Calculated properties

formula & space group & theory & remark & energy of formation [eV/atom] & measured \\
\hline
Cu$_{3}$Al & I4/mmm, no. 139 & LDA & doubtful: it includes the strain energy of another functional's geometry & -0.2 & Cu3Al (phase not stated): formation enthalpy -16.8 kcal/mol (298 K) \\
TiPt$_{5}$P & P4/mmm, no. 123 & vdW-DF-C09 & - & -0.7 & - \\
Ba$_{2}$ZnSeO$_{6}$ & Fm-3m, no. 225 & PBEsol & - & -1.9 & - \\
Hf$_{2}$VSi$_{2}$Ge & Cmmm, no. 65 & PBEsol & - & -0.4 & - \\
SrAc$_{2}$S$_{2}$H$_{4}$ & I4/mmm, no. 139 & SevenNet-0 (machine-learned potential) & - & -1.3 & - \\
MgZn$_{2}$SbAs & C2/m, no. 12 & PBEsol & - & -0.2 & - \\
Ta2Te & P4/nmm & vdW-DF3-opt2 & - & -0.2 & - \\
ZnYGaSn & Pmmm, no. 47 & MACE-MPA-0 (machine-learned potential) & - & -0.5 & - \\